Q: What does PBEsol give for SnSiGeC (Imm2, No. 44) (remark: doubtful: it includes the strain energy of another functional's geometry)?
A: The energy relative to the composition-weighted average of SnSiGe₂ and SnSiC₂ in their Imm2 forms is -35.95 meV atom⁻¹.